According to ωB97X-D3(BJ), the protonolysis reaction TaI$_{5}$ + CH$_{3}$CH(CH$_{3}$)OH → Ta(CH$_{3}$CH(CH$_{3}$)O)I4 + HI in the gas phase has an activation entropy at 298 K and 1 bar relative to the separated reactants on the singlet surface of -180.0 J/(mol K) and a ZPVE term in the enthalpy barrier for the singlet channel with respect to infinitely separated reactants of -13.2 kJ/mol.
At the r2SCAN level, the barium-tantalum pair (Ba$_\text{Hf}$–Ta$_\text{Hf}$) in monoclinic hafnium oxide in P2$_{1}$/c (total magnetic moment 1 μB for q = +2 and 0 μB for q = +1) (remark: one charge would lose its carrier to a band) shows a mass-weighted displacement ΔQ between charge states +2 and +1 of 3.08 amu^½ Å and a largest single-atom relaxation between charge states +2 and +1 of 0.17 Å.